{"compound": "VPdGe", "space_group": "P-62m", "method": "r2SCAN", "remark": "not the ground state", "magnetic moment [μB per atom]": 0.66}
{"compound": "BaAg2GaGe", "space_group": "I-4m2", "method": "PET-MAD-S 1.6 (machine-learned potential)", "formation energy [eV/atom]": -0.27}
{"compound": "Y3N2", "space_group": "P-3m1", "method": "PET-OMAD-S (machine-learned potential)", "formation energy [eV/atom]": -1.49}
{"compound": "PtAg", "space_group": "R-3m", "system": "on the lattice of PtPd", "method": "r2SCAN", "remark": "without LO-TO splitting", "highest phonon wavenumber at q = 0 (without LO–TO splitting) [cm-1]": 227}
{"compound": "Ti6Mo3WAl2", "space_group": "I4mm", "method": "BEEF-vdW", "cell volume per atom [Å^3/atom]": 16.2}
{"compound": "Sr2TiPbO6", "space_group": "Fm-3m", "system": "on the lattice of Ba2TiPbO6", "method": "r2SCAN", "remark": "without LO-TO splitting", "highest phonon wavenumber at q = 0 (without LO–TO splitting) [cm-1]": 739}
{"compound": "TiNbSi4", "space_group": "F222", "method": "PET-OMat-S (machine-learned potential)", "shear modulus (VRH average) [GPa]": 116.1, "isotropic Young's modulus in the Voigt–Reuss–Hill (VRH) scheme [GPa]": 279.4, "polycrystalline Poisson's ratio ν (Hill average)": 0.203, "aggregate compressional wave velocity VP [km s⁻¹]": 8.029, "transverse wave speed cT in a polycrystalline solid [km s⁻¹]": 4.902, "θD^el [K]": 661.0}
{"compound": "MgPd3Cu2", "space_group": "P-3m1", "method": "PET-OMat-S (machine-learned potential)", "minimum optical phonon frequency ω_min at the Γ point (imaginary modes negative) [cm-1]": 94.83}